First-principles data

[HSE] trigonal O₉Sc₄V₂ (P3̄c1) (remark: the magnetic order is undecided): net magnetization = 0.00 μB per atom
[SCAN] monoclinic B₂BaC₄ (C2): net magnetization = 0.00 μB per atom
[r²SCAN+U] hexagonal Cu₅MnO₁₃Rh₆ (P6̄m2) (remark: the magnetic order is undecided): net magnetization = 0.00 μB per atom
[r²SCAN] orthorhombic Cu₂O₅Ti (Pnnm): net magnetization = 0.00 μB per atom
[r²SCAN] Ni4AlSi3 (R3): net magnetization = 0.00 μB per atom
[r²SCAN] monoclinic GaNbO₃ (P2₁/m): net magnetization = 0.00 μB per atom
[r²SCAN] alpha-NaFeO2-type SrHfN2 (R-3m): net magnetization = 0.00 μB per atom
[r²SCAN] orthorhombic B₃Nb₅ (Cmmm): net magnetization = 0.00 μB per atom
[r²SCAN] orthorhombic CaRuSb₂Te₆ (Pmn2₁) (remark: the magnetic order is undecided): net magnetization = 0.02 μB per atom
[r²SCAN+rVV10] hexagonal S₄TiW (P6₃/mmc): net magnetization = 0.00 μB per atom
[r²SCAN] monoclinic AlBaNaO₃ (C2/c): net magnetization = 0.00 μB per atom
[r²SCAN] monoclinic CaNi₃Se₄ (P2/m): net magnetization = 0.00 μB per atom